{"compound": "TS3 structure on the Hf–O cleavage pathway of Hf(OH)3-OHf(OH)3 (a molecular model of HfO2) reacting with H3PO4 in water", "system": "1 further explicit water, etchant at 1 mol/L, a path on which the metal first binds the new group; at this point: Hf-O forms", "method": "B3LYP-D4/C-PCM", "d(Hf–O) for the bond to the leaving group [Å]": 2.141, "imaginary frequency magnitude [cm^-1]": 79, "d(Hf–O) of the forming bond [Å]": 3.096, "angle of the bond being formed to the leaving-group bond [deg]": 75}
{"compound": "intermediate in the aqueous cleavage of the Hf-O bond of HfF3-OSi(OH)3 (a cluster model of a silicate of Hf) by HF with H3O⁺", "system": "3 further explicit waters, etchant at 1 mol/L, its parts already together, a path on which the metal first binds the new group; at this point: with the bond whole and a new group other than water on the metal", "method": "B3LYP-D4/C-PCM", "d(Hf–O) for the bond to the leaving group [Å]": 2.318}
{"compound": "the reactant complex of the gas-phase ligand exchange HfH3(CH3O) + BH3 → HfH4 + BH2OCH3", "system": "singlet", "method": "ωB97X-D3(BJ)", "Hf–O separation for the bond that undergoes scission in the reaction [Å]": 1.89, "hafnium-oxygen bond order from Mayer analysis for the bond that the reaction breaks": 1.16, "B–H separation for the bond that undergoes scission in the reaction [Å]": 1.26, "boron-hydrogen bond order from Mayer analysis for the bond that the reaction breaks": 0.68, "r(Hf–H) for the bond made in the reaction [Å]": 2.11, "Mayer bond index of the Hf-H bond that the reaction creates": 0.29}
{"compound": "gas-phase protolysis Hf(N(CH3)2)3Cp + CH3OH → Hf(N(CH3)2)3(CH3O) + CpH", "method": "ωB97X-D3(BJ)", "Hf-O bond length in the first product (bond formed by the reaction) [Å]": 1.95, "Mayer bond order (MBO) of the newly formed Hf–O bond in the first product": 1.00, "Hirshfeld stockholder charge on the first product's hafnium atom [e]": 0.73, "length of the newly formed H–C bond in the second product [Å]": 1.11, "MBO(H–C) for the new bond in the second product": 0.92}